Calculated properties

- Ge8SSe6Te (P1), neutral Ge vacancy (site 4 of 8), 32-atom cell, from the pure elements: r2SCAN (remark: doubtful: it relaxed to a cell whose proportions differ from the given one's by over 8%) formation energy 0.3 eV
- Bi2CuTi4 (I4/mcm): optPBE-vdW density of states within about 0.4 eV of the Fermi level 1.276 states/eV per atom
- MnInF3(100) (Ama2), 8.1 Å thick film: optB88-vdW (remark: not the ground state; doubtful: it includes the strain energy of another functional's geometry) surface energy 0.4 J/m2
- Cu2PdLa5 (Fmmm), Pd-site Au (Au_{Pd}), sublattice concentration 1/4: PBEsol density of states within about 0.4 eV of the Fermi level 1.264 states/eV per atom
- Ba3Se2Po (P-3m1), (10-10) surface, 16.4 Å film: r2SCAN+D3(BJ)-ATM electron affinity 2.5 eV
- PtTe(10-10) (P6_3/mmc), 7.3 Å thick film: r2SCAN surface energy 0.3 J/m2
- ferroelectric TaLiO3 (R3c), Li-site Ru (Ru_{Li}), sublattice concentration 1/8: HSE06 (remark: doubtful: it includes the strain energy of another functional's geometry) substitution energy 5.5 eV
- Zr6NO2 (Pnnm): LDA density of states within about 0.4 eV of the Fermi level 0.618 states/eV per atom